First-principles data

Q: What does HSE06 on r²SCAN geometries give for an O atom (bonded to 1 In and 2 Ga at 1.85 to 2.21 Å) in a-InGaO (In:Ga = 1:2) (non-defective cell, melt-quench realization 8) (remark: such values missed their lab check; a learned potential made the glass)?
A: The NQCC C_Q for ¹⁷O is 5.09 MHz.

Q: What does HSE06 on r²SCAN geometries give for an O atom (bonded to 2 In and 1 Zn; 3.08 Å from the defect) at an O vacancy (charge +2; the missing O was bonded to 2 Ga and 1 Zn; nearest metals Ga at 1.8 Å, Zn at 1.9 Å, Ga at 2.7 Å, Ga at 2.7 Å and Ga at 3.4 Å) in amorphous multicomponent oxide with In, Ga and Zn cations in a mole ratio of 2:1:1 (remark: such values missed their lab check; a learned potential made the glass)?
A: The NQCC C_Q for ¹⁷O is 4.88 MHz.

Q: What does r2SCAN give for an O atom (bonded to 3 Ga at 1.82 to 2.02 Å) in amorphous In-Ga oxide (In:Ga = 1:5) (defect-free, quenched sample 4) (remark: such values missed their lab check; a learned potential made the glass)?
A: The NQCC C_Q for ¹⁷O is 4.36 MHz and the ηQ is 0.85.

Q: What does r2SCAN give for an O atom (bonded to 3 In and 1 Zn; 3.64 Å from the defect) at an O vacancy holding two H (charge +2; as one H on metal and a hydroxyl; the missing O was bonded to 2 In and 1 Zn; nearest metals In at 1.8 Å, Zn at 2.5 Å, Zn at 2.7 Å, In at 2.8 Å and Zn at 3.2 Å) in amorphous multicomponent oxide with In, Ga and Zn cations in a mole ratio of 2:1:2 (remark: such values missed their lab check; a learned potential made the glass; the structure isn't a minimum in HSE06; includes a lasting rearrangement of the glass)?
A: The NQCC C_Q for ¹⁷O is 1.24 MHz and the ηQ is 0.52.